crystal & system & method & remark & quadrupole coupling C_Q of ¹⁷O [MHz] & field-gradient asymmetry η \\
\hline
amorphous InGaZnO4 of low density (5.24 g/cm³) & O atom (bonded to 3 In and 1 Zn; 2.71 Å from the defect) at an O vacancy (charge 0; the missing O was bonded to 2 In and 2 Zn; nearest metals In at 1.8 Å, In at 2.2 Å, Zn at 2.5 Å and Zn at 2.6 Å) & r2SCAN & such values missed their lab check; a learned potential made the glass & -1.73 & 0.15 \\